First-principles data

LiSr4B3N6 in Im-3m was studied in G₀W₀@r2SCAN, where its computed excess of the least direct gap over the band gap by G0W0, before the exciton equals 0.91 eV.
ZnP2O6 (zinc metaphosphate) in P1 was studied in G₀W₀@r2SCAN, where its computed excess of the least direct gap over the band gap by G0W0, before the exciton equals 0.00 eV.
K2ZrSiO5 in Cmcm was studied in G₀W₀@r2SCAN, where its computed excess of the least direct gap over the band gap by G0W0, before the exciton equals 0.11 eV.
Cs2(N3)Br in P4/mbm was studied in G₀W₀@r2SCAN, where its computed excess of the least direct gap over the band gap by G0W0, before the exciton equals 0.00 eV.
Within G₀W₀@r2SCAN, LiInMo3O8 in P3m1 is found to have a computed excess of the least direct gap over the band gap by G0W0, before the exciton of 0.00 eV.
Within G₀W₀@r2SCAN, BeSiO3 in Ibam is found to have a computed excess of the least direct gap over the band gap by G0W0, before the exciton of 0.19 eV.
Within G₀W₀@r2SCAN, SrAs2O6 in P-31m is found to have a computed excess of the least direct gap over the band gap by G0W0, before the exciton of 0.31 eV.
Within G₀W₀@r2SCAN, Na3MgNbO5 in C2/m is found to have a computed excess of the least direct gap over the band gap by G0W0, before the exciton of 0.00 eV.
Al2S3 (aluminum sulfide) in R-3c was studied in G₀W₀@r2SCAN, where its computed excess of the least direct gap over the band gap by G0W0, before the exciton equals 0.31 eV.
Within G₀W₀@r2SCAN, BaSe (barium selenide) in Cmcm is found to have a computed excess of the least direct gap over the band gap by G0W0, before the exciton of 0.00 eV.
Within G₀W₀@r2SCAN, Al2Mo3O12 (aluminum molybdate) in R-3c is found to have a computed excess of the least direct gap over the band gap by G0W0, before the exciton of 0.04 eV.
AgAl3S5 in P1 was studied in G₀W₀@r2SCAN, where its computed excess of the least direct gap over the band gap by G0W0, before the exciton equals 0.28 eV.
Sr2PO3F3 in Cc was studied in G₀W₀@r2SCAN, where its computed excess of the least direct gap over the band gap by G0W0, before the exciton equals 0.27 eV.
Tl3NbTe4 in I-43m was studied in G₀W₀@r2SCAN, where its computed excess of the least direct gap over the band gap by G0W0, before the exciton equals 0.02 eV.
Within G₀W₀@r2SCAN, SrSeO4 in P21/c is found to have a computed excess of the least direct gap over the band gap by G0W0, before the exciton of 0.03 eV.
Within G₀W₀@r2SCAN, KBe2AlF8 in C2/m is found to have a computed excess of the least direct gap over the band gap by G0W0, before the exciton of 0.09 eV.
Within G₀W₀@r2SCAN, NaZn2InSe4 in R-3m is found to have a computed excess of the least direct gap over the band gap by G0W0, before the exciton of 0.15 eV.
Within G₀W₀@r2SCAN, Na4HgAs2 in R-3m is found to have a computed excess of the least direct gap over the band gap by G0W0, before the exciton of 0.19 eV.
Cs3TaS4 in I-43m was studied in G₀W₀@r2SCAN, where its computed excess of the least direct gap over the band gap by G0W0, before the exciton equals 0.00 eV.
johachidolite (CaAlB3O7) was studied in G₀W₀@r2SCAN, where its computed excess of the least direct gap over the band gap by G0W0, before the exciton equals 0.00 eV.
Rb5LiO2S in P4/mmm was studied in G₀W₀@r2SCAN, where its computed excess of the least direct gap over the band gap by G0W0, before the exciton equals 0.00 eV.
orthorhombic strontium stannate in Pnma was studied in G₀W₀@r2SCAN, where its computed excess of the least direct gap over the band gap by G0W0, before the exciton equals 0.06 eV.
Na2PtH4 in I4/mmm was studied in G₀W₀@r2SCAN, where its computed excess of the least direct gap over the band gap by G0W0, before the exciton equals 0.02 eV.
Within G₀W₀@r2SCAN, KAsO3 (potassium metaarsenate) in Pbcn is found to have a computed excess of the least direct gap over the band gap by G0W0, before the exciton of 0.00 eV.
Within G₀W₀@r2SCAN, CaBe2N2 in I4/mcm is found to have a computed excess of the least direct gap over the band gap by G0W0, before the exciton of 0.02 eV.
TiNBr (titanium nitride bromide) in Pca21 was studied in G₀W₀@r2SCAN, where its computed excess of the least direct gap over the band gap by G0W0, before the exciton equals 0.02 eV.
Within G₀W₀@r2SCAN, RhVO4 in Pnc2 is found to have a computed excess of the least direct gap over the band gap by G0W0, before the exciton of 0.35 eV.
Within G₀W₀@r2SCAN, monazite-type calcium sulfate is found to have a computed excess of the least direct gap over the band gap by G0W0, before the exciton of 0.11 eV.
layered antiperovskite Li7O2Br3 in I4/mmm was studied in G₀W₀@r2SCAN, where its computed excess of the least direct gap over the band gap by G0W0, before the exciton equals 0.34 eV.
bridgmanite (magnesium metasilicate) was studied in G₀W₀@r2SCAN, where its computed excess of the least direct gap over the band gap by G0W0, before the exciton equals 0.09 eV.
GaP3O9 (gallium metaphosphate) in P-6c2 was studied in G₀W₀@r2SCAN, where its computed excess of the least direct gap over the band gap by G0W0, before the exciton equals 0.29 eV.
CsRbS in P4/nmm was studied in G₀W₀@r2SCAN, where its computed excess of the least direct gap over the band gap by G0W0, before the exciton equals 0.00 eV.